- an α-In2Se3-type monolayer of Al2Te3, relaxed from a polar start, fourfold metal below and sixfold above: DFT-LDA (remark: not checked against measurements) unit-cell parameter 4.036 angstrom, distance between the top and bottom atomic planes 6.83 angstrom, vertical position of the middle anion relative to the mean of the two metal heights (positive up) 0.437 angstrom, out-of-plane dipole moment per unit area P_2D (positive upward) -11.66 pC/m, out-of-plane electrostatic potential difference Δφ, vacuum above minus below -1.317 V
- bilayer of MoSiGeN4 (N-Si-N-Mo-N-Ge-N from the bottom) on MoSiGeN4 (N-Ge-N-Mo-N-Si-N from the bottom) sliding from AbBcBbA BaAcAaB to AbBcBbA CbBaBbC stacking, sites lettered from the bottom, anions in capitals: r2SCAN+rVV10 (remark: not checked against measurements) lattice constant (fixed at the monolayer value) 2.942 angstrom, absolute vacuum-level offset across a lone MoSiGeN4 layer on this lattice 0.527 V, interlayer binding energy (in AbBcBbA BaAcAaB stacking) 29.87 meV/Å², sliding barrier (out of AbBcBbA BaAcAaB stacking) 49.94 meV per unit cell, sliding barrier per area (out of AbBcBbA BaAcAaB stacking) 6.661 meV/Å², sliding barrier (out of AbBcBbA CbBaBbC stacking) 0.53 meV per unit cell
- 6-layer stack of BN in Ab Ca Ab Bc Ab Bc stacking, sites lettered from the bottom, anions in capitals: rev-vdW-DF2 (remark: not checked against measurements) lattice constant (fixed at the monolayer value) 2.509 angstrom, electrostatic potential difference (vacuum above minus vacuum below) 141.8 mV, out-of-plane dipole moment per unit area P_2D (positive upward) 1.256 pC/m